Computed values

At the DFT (r2SCAN) level, La3Ga4 (Immm) shows a shear modulus μ of 34.1 GPa, an E-modulus of 85.0 GPa, a lateral contraction ratio ν of 0.25, a density ρ of 6.27 g/cm3, a bulk modulus (K) of 55.6 GPa and an AU of 0.64. At the DFT (r2SCAN) level, SrP₆N₁₂H₄ (Fmm2) shows a shear modulus μ of 65.8 GPa, an E-modulus of 162 GPa, a lateral contraction ratio ν of 0.23, a density ρ of 3.00 g/cm3, a bulk modulus (K) of 99.6 GPa and an AU of 0.39. At the r2SCAN+U level, Ba₃CaMo₂O₉ (C2) shows a shear modulus μ of 71.9 GPa, an E-modulus of 179 GPa, a lateral contraction ratio ν of 0.25, a density ρ of 6.02 g/cm3, a bulk modulus (K) of 118 GPa and an AU of 0.08. At the DFT (r2SCAN) level, La2YScP4 (P2/m) shows a shear modulus μ of 53.3 GPa, an E-modulus of 132 GPa, a lateral contraction ratio ν of 0.24, a density ρ of 4.57 g/cm3, a bulk modulus (K) of 83.5 GPa and an AU of 0.42. At the DFT (r2SCAN) level, LaCoGa2 (Cmcm) shows a shear modulus μ of 28.3 GPa, an E-modulus of 76.0 GPa, a lateral contraction ratio ν of 0.34, a density ρ of 7.48 g/cm3, a bulk modulus (K) of 70.0 GPa and an AU of 3.1. At the DFT (r2SCAN) level, YbCr₂Al₂₀ (Fd3̄m) shows a shear modulus μ of 59.3 GPa, an E-modulus of 146 GPa, a lateral contraction ratio ν of 0.23, a density ρ of 3.69 g/cm3, a bulk modulus (K) of 91.3 GPa and an AU of 0.04. At the DFT (r2SCAN) level, Zn₂Ge₃O₈ (C2/m) shows a shear modulus μ of 47.5 GPa, an E-modulus of 130 GPa, a lateral contraction ratio ν of 0.37, a density ρ of 5.88 g/cm3, a bulk modulus (K) of 168 GPa and an AU of 16. Measurements on Zn2Ge3O8 (ordered spinel, P4332) find a density of 5.72 g/cm³ (X-ray density). According to DFT (r2SCAN), Ag2GeTeO6 (P-31c) has a shear modulus μ of 16.0 GPa, an E-modulus of 46.0 GPa, a lateral contraction ratio ν of 0.44, a density ρ of 6.63 g/cm3, a bulk modulus (K) of 114 GPa and an AU of 39.